Zr6ReBi2 (space group P-62m) by isotropic Eliashberg theory in PBEsol, with spin-orbit coupling → isotropic Migdal–Eliashberg critical temperature including the spin-orbit interaction 5.0 K
hexagonal La1 Rh1 Sn1 (space group P$\bar{6}$2m, no. 189) by isotropic Eliashberg theory in PBEsol, with spin-orbit coupling → isotropic Migdal–Eliashberg critical temperature including the spin-orbit interaction 3.5 K
tetragonal Nb1 Pt6 Zr1 (space group P4/mmm, no. 123) by isotropic Eliashberg theory in PBEsol, with spin-orbit coupling → isotropic Migdal–Eliashberg critical temperature including the spin-orbit interaction 0.0 K